orthorhombic Cr3IrB3 (Cmcm) was studied in r2SCAN meta-GGA, where its volume equals 9.9 Å³ per atom.
rhombohedral Ba2SbAt (R-3m) was studied in r2SCAN+SOC, where its valence-band spin splitting equals 0.00 meV, its valence-band spin-splitting strength αv equals 0.00 eV Å, its spin splitting of the conduction band equals 0.00 meV and its CB spin-splitting coefficient α equals 0.00 eV Å.